NH2 adsorbed on Ru(10-15) precovered with 1.8 (EtCp) per nm², 1.69 nm² cell / rev-vdW-DF2 (remark: this method missed its lab check on clean surfaces; the clean surface's cell may differ in width) / adsorption energy relative to that on the clean surface (positive = destabilized) 0.15 eV